First-principles data

crystal; space group; theory; result
ordered Mg0.125Cd0.625Hg0.25Te; #6; r2SCAN; "lattice parameter a 4.349 angstrom; lattice parameter b 6.071 angstrom; cell length c 17.22 angstrom"
Pb5SnSe6; #38; r2SCAN+rVV10; "lattice parameter a 13.20 angstrom; lattice parameter b 4.276 angstrom; cell length c 11.99 angstrom; density 7.989 g cm⁻³; average nearest-neighbor distance 2.796 angstrom; average interlayer spacing 5.995 angstrom"